Simulation summary

At the HSE06+D3 level, CsCl-type ZrCo shows a spin contribution to the Zr magnetic moment of 0.34 Bohr magnetons and a spin contribution to the Co magnetic moment of 1.75 Bohr magnetons.
According to B3LYP, C15 ZrCo2 has a spin contribution to the Zr magnetic moment of 0.46 Bohr magnetons and a spin contribution to the Co magnetic moment of 1.91 Bohr magnetons.